DFT results

rev-vdW-DF2 predicts that the reaction W((CH3)3CN)2* → W((CH3)3CN)* + (CH3)3CN* on Si-terminated tetragonal WSi2(112) (remark: a much lower path may exist) has a dTS(W-N), breaking bond of 2.97 Å, an abs(ν_imag) at the TS, rigid slab of 59 1/cm, a net charge on the adsorbate at the saddle point (Bader partitioning) of -0.75 e and a ZPE correction to Ea,fwd of -0.05 eV.